Simulation summary

At the LDA+SOC level, Fr₂KYCl₆ (Fm-3m, cubic) shows a shear modulus (Hill average) of 9.76 GPa, a Young's modulus (Hill average) of 25.81 GPa, an elastic constant C11 of 58.15 GPa, an elastic constant C12 of 7.34 GPa and an elastic constant C44 of 4.47 GPa.
At the PET-OMat-S (machine-learned potential) level, YRh₂NiB (P4/mmm, tetragonal) shows a shear modulus (Hill average) of 75.49 GPa, a Young's modulus (Hill average) of 197.1 GPa, an elastic constant C11 of 317.4 GPa, an elastic constant C12 of 111.2 GPa, an elastic constant C13 of 95.60 GPa and an elastic constant C33 of 282.7 GPa.
According to PET-OMat-S (machine-learned potential), La₂AuSi₃ (P-6m2, hexagonal) has a shear modulus (Hill average) of 39.70 GPa, a Young's modulus (Hill average) of 102.7 GPa, an elastic constant C11 of 135.1 GPa, an elastic constant C12 of 72.20 GPa, an elastic constant C13 of 55.64 GPa and an elastic constant C33 of 113.8 GPa.
According to PBEsol, YInN2 (I-42d) has a shear modulus (Hill average) of 33.33 GPa, a Young's modulus (Hill average) of 91.81 GPa, an elastic constant C11 of 146.8 GPa, an elastic constant C12 of 111.3 GPa and an elastic constant C13 of 114.0 GPa.
According to PET-MAD-S 1.6 (machine-learned potential), TiTaAl (P6₃/mmc, hexagonal) has a shear modulus (Hill average) of 88.76 GPa, a Young's modulus (Hill average) of 219.4 GPa, an elastic constant C11 of 268.5 GPa, an elastic constant C12 of 98.29 GPa, an elastic constant C13 of 44.46 GPa and an elastic constant C33 of 335.3 GPa.
At the Stillinger-Weber (force field) level, Cd₃Hg₂Te₅ (R3m, rhombohedral) shows a shear modulus (Hill average) of 17.61 GPa, a Young's modulus (Hill average) of 46.42 GPa, an elastic constant C11 of 68.17 GPa, an elastic constant C12 of 30.87 GPa, an elastic constant C13 of 28.47 GPa and an elastic constant C33 of 70.43 GPa.
According to PET-MAD-S 1.6 (machine-learned potential), Cd₃Sn₃Se₂Te₄ (C2/m, monoclinic) has a shear modulus (Hill average) of 16.95 GPa, a Young's modulus (Hill average) of 44.65 GPa, a Poisson's ratio (Hill average) of 0.317, a longitudinal speed of sound in a polycrystal of 3.099 km/s, a transverse speed of sound in a polycrystal of 1.604 km/s and an elastic Debye temperature of 174.8 K.
According to PBEsol, Cs2SrOsO6 (Fm-3m) has a shear modulus (Hill average) of 39.66 GPa, a Young's modulus (Hill average) of 101.5 GPa, an elastic constant C11 of 145.3 GPa, an elastic constant C12 of 42.91 GPa and an elastic constant C44 of 33.41 GPa.
At the PET-OMat-S (machine-learned potential) level, SrNiCuSi (P-6m2, hexagonal) shows a shear modulus (Hill average) of 32.29 GPa, a Young's modulus (Hill average) of 84.04 GPa, an elastic constant C11 of 168.9 GPa, an elastic constant C12 of 60.78 GPa, an elastic constant C13 of 26.66 GPa and an elastic constant C33 of 100.7 GPa.
At the LDA level, PbGaAlTe₄ (P4/nbm, tetragonal) shows a shear modulus (Hill average) of 17.95 GPa, a Young's modulus (Hill average) of 45.93 GPa, an elastic constant C11 of 47.19 GPa, an elastic constant C12 of 30.19 GPa and an elastic constant C13 of 20.07 GPa.
According to rVV10, Zr2Sn2PtS10 (P-3m1) has a shear modulus (Hill average) of 24.57 GPa, a Young's modulus (Hill average) of 61.28 GPa, an elastic constant C11 of 134.8 GPa, an elastic constant C12 of 34.09 GPa and an elastic constant C13 of 15.12 GPa.
At the SevenNet-0 (machine-learned potential) level, Ta₄Co₇Rh (P-1, triclinic) shows a shear modulus (Hill average) of 48.73 GPa, a Young's modulus (Hill average) of 135.8 GPa, a highest zone-centre vibration of the computed cell of 217.2 cm⁻¹, an energy of mixing from TaRh2 and TaCo2 in the C2/m structure of 23.41 meV/atom, a Poisson's ratio (Hill average) of 0.393 and a longitudinal speed of sound in a polycrystal of 4.592 km/s.
At the GFN1-xTB (tight binding) level, Sn₄SiGe₅ (R3m, rhombohedral) shows a shear modulus (Hill average) of 19.84 GPa, a Young's modulus (Hill average) of 53.30 GPa, an elastic constant C11 of 79.18 GPa, an elastic constant C12 of 41.12 GPa, an elastic constant C13 of 42.40 GPa and an elastic constant C33 of 104.4 GPa.
At the MACE-MPA-0+D3(BJ) (machine-learned potential) level, Cu₂TlGaSe₄ (I-42m, tetragonal) shows a shear modulus (Hill average) of 17.88 GPa, a Young's modulus (Hill average) of 48.70 GPa, an elastic constant C11 of 73.90 GPa, an elastic constant C12 of 50.87 GPa, an elastic constant C13 of 51.56 GPa and an elastic constant C33 of 73.50 GPa.
According to PET-OMat-S (machine-learned potential), Cu₂Ag (Fd-3m, cubic) has a shear modulus (Hill average) of 39.33 GPa, a Young's modulus (Hill average) of 105.8 GPa, an elastic constant C11 of 153.4 GPa, an elastic constant C12 of 93.79 GPa, an elastic constant C44 of 47.34 GPa and a Poisson's ratio (Hill average) of 0.345.
At the PET-OMat-S (machine-learned potential) level, MgBeSe₂ (Cm, monoclinic) shows a shear modulus (Hill average) of 27.54 GPa, a Young's modulus (Hill average) of 71.03 GPa, a Poisson's ratio (Hill average) of 0.290, a longitudinal speed of sound in a polycrystal of 5.048 km/s, a transverse speed of sound in a polycrystal of 2.747 km/s and an elastic Debye temperature of 326.8 K.
According to PET-OMat-S (machine-learned potential), Nb₂PtNi (P4/mmm, tetragonal) has a shear modulus (Hill average) of 88.27 GPa, a Young's modulus (Hill average) of 230.9 GPa, an elastic constant C11 of 259.1 GPa, an elastic constant C12 of 196.6 GPa, an elastic constant C13 of 138.1 GPa and an elastic constant C33 of 341.6 GPa.
At the LDA level, MgTlBiCl₆ (P312, trigonal) (remark: doubtful: it relaxed to a cell whose proportions differ from the given one's by over 8%) shows a shear modulus (Hill average) of 6.77 GPa, a Young's modulus (Hill average) of 18.55 GPa, an elastic constant C11 of 45.42 GPa, an elastic constant C12 of 31.43 GPa, an elastic constant C13 of 18.07 GPa and an elastic constant C33 of 20.21 GPa.
According to LDA, Mg₂SrWO₆ (C2/m, monoclinic) has a shear modulus (Hill average) of 54.06 GPa, a Young's modulus (Hill average) of 142.9 GPa, a Poisson's ratio (Hill average) of 0.322, a longitudinal speed of sound in a polycrystal of 6.217 km/s and a transverse speed of sound in a polycrystal of 3.189 km/s.
At the r2SCAN level, CdSnBiSb (I2₁2₁2₁, orthorhombic) shows a shear modulus (Hill average) of 16.80 GPa, a Young's modulus (Hill average) of 44.11 GPa, a Poisson's ratio (Hill average) of 0.313, a longitudinal speed of sound in a polycrystal of 3.109 km/s, a transverse speed of sound in a polycrystal of 1.622 km/s and an elastic Debye temperature of 162.8 K.
According to PET-OMat-S (machine-learned potential), Ir₄Ga₃Ge (P4/mmm, tetragonal) has a shear modulus (Hill average) of 57.88 GPa, a Young's modulus (Hill average) of 158.8 GPa, an elastic constant C11 of 356.6 GPa, an elastic constant C12 of 80.24 GPa, an elastic constant C13 of 181.2 GPa and an elastic constant C33 of 255.7 GPa.
At the PET-OMat-S (machine-learned potential) level, W₂V₄C₅Si (P3m1, trigonal) shows a shear modulus (Hill average) of 151.1 GPa, a Young's modulus (Hill average) of 384.6 GPa, an elastic constant C11 of 470.4 GPa, an elastic constant C12 of 174.3 GPa, an elastic constant C13 of 166.0 GPa and an elastic constant C33 of 592.0 GPa.
According to rVV10, Hg₃Sb₂Br₂ (P-1, triclinic) has a shear modulus (Hill average) of 7.23 GPa, a Young's modulus (Hill average) of 18.99 GPa and a Poisson's ratio (Hill average) of 0.313.
At the PET-MAD-S 1.6 (machine-learned potential) level, FrScO₂ (P6₃/mmc, hexagonal) shows a shear modulus (Hill average) of 44.47 GPa, a Young's modulus (Hill average) of 118.1 GPa, an elastic constant C11 of 206.9 GPa, an elastic constant C12 of 84.25 GPa, an elastic constant C13 of 48.37 GPa and an elastic constant C33 of 257.3 GPa.
At the PET-OMat-S (machine-learned potential) level, AgZnIn₂ (Amm2, orthorhombic) shows a shear modulus (Hill average) of 13.21 GPa, a Young's modulus (Hill average) of 36.02 GPa, a Poisson's ratio (Hill average) of 0.363, a longitudinal speed of sound in a polycrystal of 2.837 km/s, a transverse speed of sound in a polycrystal of 1.315 km/s and an elastic Debye temperature of 157.6 K.
According to PET-OMAD-S (machine-learned potential), Ti₂MoAl₅ (I4/mmm, tetragonal) has a shear modulus (Hill average) of 39.21 GPa, a Young's modulus (Hill average) of 106.8 GPa, an elastic constant C11 of 138.2 GPa, an elastic constant C12 of 133.2 GPa, an elastic constant C13 of 110.1 GPa and an elastic constant C33 of 176.4 GPa.
According to GFN1-xTB (tight binding), Nb₃ReS₈ (R3m, rhombohedral) (remark: doubtful: it relaxed to a cell whose proportions differ from the given one's by over 8%) has a shear modulus (Hill average) of 28.77 GPa, a Young's modulus (Hill average) of 75.71 GPa, an elastic constant C11 of 132.7 GPa, an elastic constant C12 of 39.48 GPa, an elastic constant C13 of 27.08 GPa and an elastic constant C33 of 164.0 GPa.
According to PET-OMat-S (machine-learned potential), Ti₂Pb (P6₃/mmc, hexagonal) has a shear modulus (Hill average) of 42.23 GPa, a Young's modulus (Hill average) of 111.1 GPa, an elastic constant C11 of 160.8 GPa, an elastic constant C12 of 106.2 GPa, an elastic constant C13 of 33.10 GPa and an elastic constant C33 of 235.2 GPa.
According to MACE-MPA-0 (machine-learned potential), Ba₂CuPdGe₆ (Amm2, orthorhombic) has a shear modulus (Hill average) of 27.29 GPa, a Young's modulus (Hill average) of 71.17 GPa, a Poisson's ratio (Hill average) of 0.304, a longitudinal speed of sound in a polycrystal of 3.841 km/s, a transverse speed of sound in a polycrystal of 2.039 km/s and an elastic Debye temperature of 241.1 K.
According to SevenNet-l3i5 (machine-learned potential), Hf₂ZrCN₂ (P3m1, trigonal) has a shear modulus (Hill average) of 129.7 GPa, a Young's modulus (Hill average) of 330.9 GPa, an elastic constant C11 of 428.5 GPa, an elastic constant C12 of 176.4 GPa, an elastic constant C13 of 156.7 GPa and an elastic constant C33 of 384.2 GPa.
At the PET-OMAD-S+D3(BJ) (machine-learned potential) level, CaMgAsCl (R-3m, rhombohedral) shows a shear modulus (Hill average) of 23.29 GPa, a Young's modulus (Hill average) of 59.20 GPa, an elastic constant C11 of 89.00 GPa, an elastic constant C12 of 40.30 GPa, an elastic constant C13 of 34.82 GPa and an elastic constant C33 of 37.93 GPa.
According to SevenNet-l3i5 (machine-learned potential), Mg2HgZn3Se6 (P3m1) has a shear modulus (Hill average) of 16.94 GPa, a Young's modulus (Hill average) of 45.46 GPa, an elastic constant C11 of 74.55 GPa, an elastic constant C12 of 36.16 GPa, an elastic constant C13 of 31.52 GPa and an elastic constant C33 of 82.71 GPa.